Simulation summary

According to mBJ, Bi substituting for Ge in Zn2GeSiN4 (I-4) (1 in 4) has a calculated widest gap near the Fermi level of 1.219 eV and a calculated gap between filled and empty levels of 0.493 eV.